[r2SCAN] Mg2GeO4 in Imma: field gradient Vzz (Ge) = -10.1 ×10²¹ V/m², field gradient's asymmetry (Ge) = 0.29, quadrupole coupling size (Ge) = 47.8 MHz, highest NQR line (Ge) = 7.92 MHz
[r2SCAN] Sc8Ni2Pt in C2/m: net spin moment (with spin-orbit coupling) = 0.62 μB per formula unit